Computed values

Pd2TeS3 in #4, (001) facet, 12.4 Å film by DFT-PBE (remark: doubtful: the cells may differ in a second way, such as a distortion that only some of them made, so their differences needn't come from the stated change) → work function 4.75 eV
δ′-NbN, (10-10) facet, 5.1 Å film by DFT (r2SCAN) → work function 3.61 eV; vs experiment: NbN (phase not stated): work function = 3.92 eV
V2MoRu in #225, (110) facet, 8.5 Å film by DFT (r2SCAN) → work function 4.70 eV
orthorhombic NiGe, (110) facet, 8.7 Å film by DFT-PBEsol → work function 4.55 eV
ZrTiSi4 in #38, (010) facet, 7.2 Å film by DFT-PBEsol → work function 4.44 eV
CoNiSi4, (11-20)-oriented slab, about 9 Å thick ({110} on the underlying cubic axes) by DFT-PBE → work function 4.97 eV
LiTaO3 in #63, (010) facet, 7.5 Å film by DFT-PBE → work function 4.99 eV
SnSiS2TeSe, 2D form by vdW-DF-C09 (remark: doubtful) → work function 4.85 eV
Ti2CoAl3 in P4mm, (110) surface, 4.1 Å film by DFT (r2SCAN) → work function 4.04 eV
AuAg in #187, (11-20) facet, 5.8 Å film by DFT-PBE → work function 4.56 eV
NbSe2 in #194, 2D form, 2 layers by DFT (LDA) (remark: doubtful) → work function 5.81 eV
FeAs2 in #58, (010) facet, 14.7 Å film by rSCAN (remark: doubtful) → work function 5.13 eV
orthorhombic PtSi in Pnma, (001) surface, 12.0 Å film by DFT-PBE → work function 4.70 eV; vs experiment: PtSi (Pnma): work function = 4.97 eV
TiZrTe4 in #10, 2D form, 2 layers by RPBE → work function 4.71 eV
rock-salt ZrN in #225, (110) facet, 9.8 Å film by DFT-PBEsol → work function 2.35 eV; vs experiment: ZrN (Fm-3m): work function = 3.9 eV
beta-Pt2Si, (10-10) facet, 22.5 Å film by DFT-PBEsol → work function 5.22 eV; vs experiment: Pt2Si (I4/mmm): work function = 5.6 eV
LiCrSSe in R3m, (11-20) surface, 3.6 Å film by vdW-DF-cx → work function 4.68 eV
Mg2Hg in Pnma, (100) surface, 12.2 Å film by DFT (LDA) → work function 3.16 eV
MoC, (10-10)-oriented slab, about 8 Å thick by DFT-PBEsol → work function 4.66 eV
L21 MnNi2Al, (110) facet, 4.0 Å film by DFT-PBEsol → work function 4.61 eV
BaAu2PbO4 in C2/m, (010) surface, 5.7 Å film by PW91 → work function 4.39 eV
TiPtSiGe in Pmc21, (010) surface, 13.1 Å film by DFT-PBE → work function 4.76 eV
2H-NbS2, 2D form, 1 layer by rSCAN → work function 6.24 eV
ZrTiNbN3 in Imm2, (010) surface, 4.4 Å film by DFT-PBEsol → work function 2.80 eV